First-principles data

Within r2SCAN, Hf2AlSi in Amm2, #38 is found to have a calculated density of 9.52 g/cm3, a ΔE vs. competing phases of 51 meV per atom, a cohesion energy of 5.91 eV/atom and a DOS at EF of 0.47 per eV per atom. double perovskite NiMnSc2O6 was studied in r2SCAN+U, where its calculated density equals 5.05 g/cm3 and its ΔE vs. competing phases equals 22 meV per atom. Within r2SCAN, Mn2Al2As in C2/m, #12 is found to have a calculated density of 5.03 g/cm3, a ΔE vs. competing phases of 287 meV per atom, a cohesion energy of 3.43 eV/atom and a DOS at EF of 0.26 per eV per atom. Sc3TiO6 in Ia-3, #206 was studied in r2SCAN, where its calculated density equals 3.98 g/cm3, its ΔE vs. competing phases equals 15 meV per atom and its cohesion energy equals 7.05 eV/atom. LiZn2AlSe4 in I-42m, #121 was studied in r2SCAN+rVV10, where its calculated density equals 4.43 g/cm3, its ΔE vs. competing phases equals 6 meV per atom and its cohesion energy equals 3.47 eV/atom. Within r2SCAN+rVV10, HP-bismuth sesquioxide is found to have a calculated density of 9.99 g/cm3, a ΔE vs. competing phases of 27 meV per atom and a cohesion energy of 4.05 eV/atom. Measurements on Bi2O3 (P21/c) find a cohesive energy of 1735.6 kJ/mol (298 K, standard enthalpy of atomisation). Measurements on Bi2O3 (bismite, P21/c) find a density of 9 g/cm³. Within r2SCAN, CeCuIn in P-62m, #189 is found to have a calculated density of 7.77 g/cm3, a ΔE vs. competing phases of -10 meV per atom, a cohesion energy of 3.82 eV/atom and a DOS at EF of 0.82 per eV per atom. Lu24Cu7MoO48 in P1, #1 was studied in r2SCAN+U, where its calculated density equals 9.29 g/cm3 and its ΔE vs. competing phases equals 58 meV per atom. TiNb5C6 in C2/m, #12 was studied in LDA, where its calculated density equals 7.59 g/cm3, its ΔE vs. competing phases equals 0 meV per atom and its DOS at EF equals 0.35 per eV per atom. Within r2SCAN, Rb2SrZn2O4 in C2/m is found to have a calculated density of 4.68 g/cm3, a ΔE vs. competing phases of 9 meV per atom and a cohesion energy of 3.78 eV/atom. Within r2SCAN, Zr2PdSb3 in P-4m2, #115 is found to have a calculated density of 8.04 g/cm3, a ΔE vs. competing phases of 87 meV per atom, a cohesion energy of 4.52 eV/atom and a DOS at EF of 0.45 per eV per atom. Within PBEsol, Y2Ni2Cu in Immm is found to have a calculated density of 6.90 g/cm3, a ΔE vs. competing phases of -5 meV per atom and a DOS at EF of 0.59 per eV per atom. Within LDA, ScPd6Si4 in P-6m2, #187 is found to have a calculated density of 8.37 g/cm3, a ΔE vs. competing phases of -9 meV per atom and a DOS at EF of 0.39 per eV per atom. Pr4Mg5Ge6 in Cmc21, #36 was studied in r2SCAN, where its calculated density equals 5.19 g/cm3, its ΔE vs. competing phases equals -19 meV per atom and its DOS at EF equals 0.09 per eV per atom. Al35SiAs36 in P-3m1, #164 was studied in PBEsol, where its calculated density equals 4.71 g/cm3, its ΔE vs. competing phases equals 174 meV per atom and its DOS at EF equals 0.18 per eV per atom. Within r2SCAN+rVV10, Ni6Zn2B in Fm-3m, #225 is found to have a calculated density of 8.64 g/cm3, a ΔE vs. competing phases of 39 meV per atom, a cohesion energy of 4.54 eV/atom and a DOS at EF of 0.84 per eV per atom. PbVTeO6 in P-31c, #163 was studied in r2SCAN, where its calculated density equals 6.43 g/cm3, its ΔE vs. competing phases equals 27 meV per atom and its cohesion energy equals 4.68 eV/atom. Sr2CuAl7 in P4mm, #99 was studied in r2SCAN, where its calculated density equals 3.37 g/cm3, its ΔE vs. competing phases equals 7 meV per atom, its cohesion energy equals 3.55 eV/atom and its DOS at EF equals 0.27 per eV per atom. Within PBEsol, La2Cu2In in P4/mbm, #127 is found to have a calculated density of 7.43 g/cm3, a ΔE vs. competing phases of -4 meV per atom and a DOS at EF of 0.74 per eV per atom. Within r2SCAN, Gd2ZrO5 in C2/c, #15 is found to have a calculated density of 7.17 g/cm3, a ΔE vs. competing phases of 64 meV per atom and a cohesion energy of 7.19 eV/atom. Cd2ZnS3 in Imm2 was studied in r2SCAN, where its calculated density equals 4.59 g/cm3 and its ΔE vs. competing phases equals 12 meV per atom. Within r2SCAN, cerium dodecaboride in Fm-3m, #225 is found to have a calculated density of 4.19 g/cm3, a ΔE vs. competing phases of 57 meV per atom, a cohesion energy of 6.28 eV/atom and a DOS at EF of 0.24 per eV per atom. Ga3Te2S2 in C2/m was studied in r2SCAN+rVV10, where its calculated density equals 5.64 g/cm3, its ΔE vs. competing phases equals 239 meV per atom, its cohesion energy equals 3.25 eV/atom and its DOS at EF equals 0.26 per eV per atom. SmMnSbO in P4/nmm was studied in r2SCAN, where its calculated density equals 7.01 g/cm3 and its ΔE vs. competing phases equals -62 meV per atom. Gd2VO4(AsO4) in I-4m2, #119 was studied in r2SCAN, where its calculated density equals 5.76 g/cm3, its ΔE vs. competing phases equals -1 meV per atom and its cohesion energy equals 6.10 eV/atom. MoO(PO4) in P4/n was studied in r2SCAN+U+rVV10, where its calculated density equals 4.32 g/cm3 and its ΔE vs. competing phases equals -43 meV per atom. Measurements on it find a density of 4.06 g/cm³ (single crystal, directly measured density). Within r2SCAN+rVV10, Zr3Ge2 in P4/mbm, #127 is found to have a calculated density of 7.20 g/cm3, a ΔE vs. competing phases of -5 meV per atom, a cohesion energy of 6.13 eV/atom and a DOS at EF of 0.76 per eV per atom. Within r2SCAN, orthorhombic lanthanum scandium oxide is found to have a calculated density of 5.78 g/cm3, a ΔE vs. competing phases of -62 meV per atom and a cohesion energy of 7.12 eV/atom. In the lab, it shows a density of 5.786 g/cm³ (perovskite, from unit-cell volume). Ta2PdS6 in C2/m, #12 was studied in r2SCAN+rVV10, where its calculated density equals 6.25 g/cm3, its ΔE vs. competing phases equals -29 meV per atom and its cohesion energy equals 5.38 eV/atom. Within r2SCAN, Ba2Zn6Si3 in P-62m, #189 is found to have a calculated density of 5.46 g/cm3, a ΔE vs. competing phases of 49 meV per atom, a cohesion energy of 2.73 eV/atom and a DOS at EF of 0.24 per eV per atom. Within r2SCAN, PtGaO4 in I41md is found to have a calculated density of 8.74 g/cm3, a ΔE vs. competing phases of 34 meV per atom and a cohesion energy of 4.46 eV/atom. Sc3Mo2Si3 in P63/mcm was studied in r2SCAN, where its calculated density equals 5.07 g/cm3, its ΔE vs. competing phases equals 21 meV per atom, its cohesion energy equals 5.37 eV/atom and its DOS at EF equals 0.46 per eV per atom.